Calculated properties

- amorphous multicomponent oxide with In, Ga and Zn cations in a mole ratio of 2:3:1, O atom (bonded to 1 In, 1 Ga and 1 Zn; 3.29 Å from the defect) at interstitial H (charge -1; as H on metal; nearest metals Ga at 1.6 Å, Zn at 1.7 Å, Ga at 2.5 Å, Ga at 3.0 Å and In at 3.0 Å): r2SCAN (remark: not checked against measurements; a learned potential made the glass; usually not the lowest form at this charge; includes a lasting rearrangement of the glass; without the cell's charged background, about 0.2 eV higher per unit of positive charge; with the core hole its sign may differ) initial-state O 1s binding-energy shift (relative to its element's mean in the defect-free film) -0.62 eV, initial-state O 1s binding-energy shift (relative to the same atom without the defect) -0.05 eV
- gaseous SiF4(OH2): PBE0-D3(BJ) Si-F distance (centre to ligand) 1.565 Å, Si-O distance (centre to ligand) 2.833 Å, intrinsic atomic orbital charge on the central Si 2.14 e, Bader charge on the central Si 3.35 e
- Sr-doped polar orthorhombic ZrO2 (Pca2₁) with Sr on 3.12% of cation sites and charge-compensating vacancies on 1.56% of O sites, stress-free, one quasi-random Zr31SrO63 cell, uniform polarization reversal with the polar and spacer layers swapping roles: r2SCAN (remark: not checked against measurements) switching barrier 42.1 meV per formula unit, energy of the reversed state relative to the start, with the dopants left in place 19.7 meV per formula unit, spontaneous polarization (half the charge switched along c) 46.5 μC/cm²
- LuB4 (space group P4/mbm), r2SCAN structure: LAK + Boltzmann transport with a constant mean free path (remark: not checked against measurements) transverse orbital magnetoresistance Δρ/ρ (averaged over three axes, with field times mean free path at 100 T nm) 3.4 %, transverse orbital magnetoresistance Δρ/ρ (averaged over three axes, with field times mean free path at 1000 T nm) 97 %, longitudinal orbital magnetoresistance Δρ/ρ (averaged over three axes, with field times mean free path at 100 T nm) 1.6 %, longitudinal orbital magnetoresistance Δρ/ρ (averaged over three axes, with field times mean free path at 1000 T nm) 25 %
- bare Ru(0001), reacted AlMe2Cl (split into CH3Al (on Ru), CH3 (on Ru) and Cl (on Ru)), coverage 0.99 per nm²: r2SCAN on r2SCAN+rVV10 geometries (remark: other products may be lower) work function with the adsorbate 4.50 eV
- adsorbed CH2CCH2 on Al-terminated RuAl(100): rev-vdW-DF2 (remark: this method missed its lab check on binding energies) harmonic free energy of adsorption at 10 Pa (200 °C) -0.46 eV, harmonic free energy of adsorption at 10 Pa (300 °C) -0.19 eV, harmonic free energy of adsorption at 10 Pa (400 °C) 0.07 eV
- ZnO (space group P6_3mc), I_1 stacking fault on (0001), repeated every 50 Å: r2SCAN (remark: not checked against measurements) calculated band gap narrowing 0.021 eV, valence band edge relative to the perfect crystal's 0.011 eV, conduction band edge relative to the perfect crystal's -0.010 eV
- amorphous Sc2O3 with one added Li atom, charge +1, Fermi level at mid-gap, mean over cells' lowest sites: PBEsol on r2SCAN geometries (remark: not checked against measurements; a learned potential made the glass) solution energy (against bulk Li) -1.93 eV, solution energy (against a free Li atom) -3.61 eV